Calculated properties

Ca1 Sr3 (#139) by DFT-r2SCAN => site moments (Ca) 0.06 μB
P1 Pb1 Rb1 (#156) by r2SCAN+rVV10 => mean electron effective mass 0.20 m_e